According to DFT-r2SCAN, CoNiCu3 (space group R3m) has a compression modulus of 182 GPa.